Simulation summary

At the r2SCAN meta-GGA level, the Zr2TaB6(10-10) surface (P6/mmm) shows a surface energy of 2.72 J/m². At the r2SCAN meta-GGA level, the (110) surface of NaTl-type LiZn (Fd-3m) shows a surface energy of 0.91 J/m². At the r²SCAN+rVV10 level, the (331) surface of Zr3Cd3N (Fd-3m) shows a surface energy of 1.78 J/m². At the r2SCAN meta-GGA level, the Fe13Co3(102) surface (P4/mmm) shows a surface energy of 2.70 J/m². At the r2SCAN meta-GGA level, the (110) surface of GaAl31N32 (P-43m) shows a surface energy of 2.50 J/m². According to r2SCAN meta-GGA, the FeNi2(013) surface (Immm) has a surface energy of 2.21 J/m². According to r2SCAN meta-GGA, the Ca3SiO4Cl2(10-2) surface (P21/c) has a surface energy of 0.65 J/m².